First-principles data

PtIn14Ge6S28 in P-1, (011) surface; DFT (r2SCAN); surface energy γ 0.3 J m-2
Ti2Ru3Sb2 in R3m; DFT (r2SCAN); theoretical smallest direct gap 0.99 eV
Ta3In in P4/nmm; DFT (r2SCAN); theoretical energy gap 0.0 eV
dicalcium stannide in P4/n; hybrid DFT (HSE06); theoretical energy gap 0.7 eV [measured: Ca2Sn (PbCl2 type, Pnma): band gap 0.9 eV]
Lu2GaAlO6 in P21/c; hybrid DFT (HSE06); total magnetic moment per atom 0.0 μB per atom
Hf7TaC8 in Fm-3m; DFT (r2SCAN); total magnetic moment per atom 0.0 μB per atom
Fe2Pd in Fd-3m; DFT (r2SCAN); bulk elastic modulus 173 GPa
Sr5In3 in I4/mcm, (001) surface; DFT (r2SCAN); r2SCAN energy change on adsorption of NH3 without dissociation -0.72 eV
Nd2MgNiO6 in P21/c; r²SCAN+U; E_f -2.8 eV atom⁻¹
AgBe2AlTe4 in I-42m; r²SCAN+rVV10; bulk elastic modulus 56 GPa
LiMg4SbTe3 in R3m; r²SCAN+rVV10; total magnetic moment per atom 0.0 μB per atom
HgCd4Te5(11-20) slab in R3m; r²SCAN+rVV10; electron affinity χ from a semilocal functional 4.59 eV; depth of the valence band maximum below the vacuum level in semilocal DFT 5.29 eV
SrAg3Au2 in P4/nmm; r²SCAN+rVV10; E_f -0.1 eV atom⁻¹
Zn23SnMo8N32 in Cm; r²SCANh; theoretical energy gap 1.6 eV
Os2GeSi(0 1 2) slab in P21; DFT (r2SCAN) (remark: may be polar); surface energy γ 2.2 J m-2
Cs2KSc9Hf6N18 in P-31m; DFT (r2SCAN); theoretical energy gap 1.1 eV
CsAlO(TeO3) in Cmc21; hybrid DFT (HSE06); theoretical energy gap 4.9 eV
Sc15N17 in P4/mmm; r²SCAN+rVV10; total magnetic moment per atom 0.0 μB per atom
Sc4Bi3Te in Cmmm; r²SCAN+rVV10; bulk elastic modulus 67 GPa
In2GaAlP4 in P-42c; DFT (r2SCAN); E_f -0.5 eV atom⁻¹
GdGa2 in P6/mmm; DFT (r2SCAN); energy gain of noncollinear order over the lowest collinear state 0.0 meV per magnetic atom; energy gain of noncollinear order at fixed geometry 0.0 meV per magnetic atom; noncoplanar stabilization energy relative to the most stable coplanar or collinear spin configuration 0.0 meV per magnetic atom; energy gain of the lowest magnetic state found (collinear or noncollinear) over the trial's own order 0.0 meV per magnetic atom; m_net per magnetic atom (spins free to rotate) 0.00 μB; net magnetization μ₀M with unconstrained spin directions 0.00 T
Ca2PtSi3 in P6/mmm; DFT (r2SCAN); modulus of elasticity in shear 55 GPa; Young's modulus E 134 GPa
Cd14GeTe16 in P1, (11-3) surface; r²SCAN+rVV10 (remark: may be polar); surface energy γ 0.4 J m-2
LiLu2BiO6 in P21/c; DFT (r2SCAN); total magnetic moment per atom 0.0 μB per atom
Na2La2AlV2O10 in I4/mmm, face: (0 0 1); DFT (r2SCAN); percentage of total facet area from the dominant form in the equilibrium morphology 58 %; equilibrium crystal shape (ECS) elongation 1; A({001})/A_total from the Wulff construction 58 %
bismuth arsenate in C2/c; DFT (r2SCAN); theoretical density 8.46 g/cc; decomposition energy (negative if stable) 139 meV per atom; cohesive energy (E_coh) 4.01 eV atom⁻¹ [measured: BiAsO4 (phase not stated): density 7.14 g/cm³]
KHf2As3 in P-3m1; r²SCAN+rVV10; modulus of elasticity in shear 42 GPa; Young's modulus E 103 GPa
NaBiTeS in R3m; HSE06 with spin-orbit coupling; difference between the direct and fundamental band gaps (HSE06+SOC) 0.00 eV; SOC-induced band gap narrowing (HSE06) 0.94 eV
SrPbIn2Ge8N14 in P1; DFT (r2SCAN); high-frequency dielectric constant ε∞ (r2SCAN) 5.91
Ni7PtGa16S32 in C2/m; r²SCAN+rVV10; bulk elastic modulus 45 GPa
Ga3Mo6N4 in P-6m2; DFT (r2SCAN); E_f -0.3 eV atom⁻¹
LaInTe in P4/nmm, no spin; r²SCAN+rVV10; mean atomic volume 31 A^3/atom